compound, symmetry, case, functional, remark, result
Br1 H2 La1, R3̄m, -, HSE06+D3, -, lowest optical phonon at the zone centre (negative if imaginary) 40.54 cm⁻¹
C40 VSi2, P6222, +2% biaxial strain in the (11-20) plane, r2SCAN, without LO-TO splitting, top optical phonon 398 cm-1
yavapaiite-type BaHfP₂O₈, -, [001] axis strained uniaxially by +1.5%, PET-OMat-S (machine-learned potential), -, "energy relative to the unstrained cell 0.863 meV/atom; uniaxial stress, positive in tension 1.207 GPa"
In5 P4 Sb1, Imm2, (100) in-plane biaxial strain of -3.6%, OFR2, -, volume 25.9 Å³/atom
stannite-type copper cadmium tin sulphide, -, "+2.4% [001] uniaxial strain, lateral dimensions fixed", PET-OMAD-S (machine-learned potential), -, "energy relative to the unstrained cell 3.202 meV/atom; uniaxial stress, positive in tension 2.038 GPa"
Al3 As2 P1, Cmc2₁, -, B3LYP, -, calculated smallest direct gap 3.292 eV
Zn3Sn, R-3m, -, r2SCAN, -, "density of states within about 0.2 eV of the Fermi level 0.286 states/eV per atom; mean Fermi velocity 11.61 10⁵ m/s; Drude plasma energy (mean over directions) 9.308 eV; Drude plasma energy (in the basal plane) 10.22 eV; Drude plasma energy (along c) 7.153 eV; resistivity times mean free path, ρλ (mean over directions) 8.306 10⁻¹⁶ Ω m²"
B19 WIr, -, (010) in-plane biaxial strain of -1.5%, r2SCAN, without LO-TO splitting, top optical phonon 201 cm-1